Computed values

gas-phase reaction ScCp2(OEt) → ScCp2 + OEt / PBE0-D3(BJ) / reactant Sc-O distance to the leaving group: 1.888 Å / total Wiberg-Mayer bond order to the leaving ligand: 0.91 / inverse compliance constant of the breaking bond: 265 N/m / net charge on the dissociating ligand in the undissociated reactant from Bader analysis: -0.68 e / ΔE_elec for dissociation into unrelaxed fragments: 462 kJ mol⁻¹
fluorinated (111) facet of bixbyite In2O3 carrying 3.4 F per square nanometre, reaction InBr2* + F* + SiBr4(g) → InBr3* + SiFBr3(g) at a top In atom (originally bonded to 3 O and 3 F), 1.78 nm² cell / ωB97M-V//r²SCAN+rVV10 (remark: not checked against measurements; a state may be metastable) / reaction energy of ligand uptake: -0.98 eV
gamma-InSe (space group R3m), Si on Se's site, on the 3a site with 3 In neighbours at a mean 2.65 Å, with the pure elements as reservoirs / r²SCAN+rVV10 with HSE06 band edges (remark: not checked against measurements) / formation energy for EF in the middle of the band gap: 3.37 eV / preferred defect charge q with the electron chemical potential at mid-gap: -1 e
diamond cubic Si, substitutional Au impurity neighboring F at an interstitial site, net spin 0 μB at charge +2 and 1 μB at charge +1 / HISS (remark: it has rearranged away from the named sites; this method missed its lab check) / ε(2+/+) − Ev: 0.23 eV / Ec − ε(2+/+): 1.19 eV